{"formula": "Ti9CuC6Sb2", "sg": "C2/m", "xc": "GGA-PBEsol", "shear modulus [GPa]": 92, "Young's modulus [GPa]": 234}
{"formula": "(0001) Sr2ScHf2ON4 surface", "sg": "R3m", "xc": "r²SCAN", "surface energy [J/m2]": 0.93}
{"formula": "cristobalite-type boron arsenate", "xc": "a search for surface states (r2SCAN)", "calculated part of the gap that surface states fill [eV]": 1.31, "calculated reach of filled surface states into the gap [eV]": 1.31, "calculated reach of empty surface states into the gap [eV]": 0.00}
{"formula": "(11-21) TaWGe surface", "sg": "P-62m", "xc": "r²SCAN", "remark": "on the WGe side of (11−21), with the saddle 0.01 eV below the gas", "barrier to splitting gaseous CH4 in r2SCAN [eV]": 0.00}
{"formula": "Sr7Cu16ZnO24", "sg": "P1", "xc": "r²SCAN", "shear modulus [GPa]": 47, "Young's modulus [GPa]": 123}
{"formula": "BiW2O6", "sg": "C2/c", "case": "neutral Va_O", "xc": "r2SCAN with the RPA's correction", "energy of a vacancy of O with the RPA's correction [eV]": 4.17}
{"formula": "Rb4ZnTe5", "sg": "Ibam", "xc": "r2SCAN+rVV10", "net moment [μB/atom]": 0.00}
{"formula": "NiWO4 (nickel tungsten oxide)", "sg": "I41md", "xc": "r2SCAN+U", "density [g/cm³]": 7.83, "energy above competing phases [meV/atom]": 64}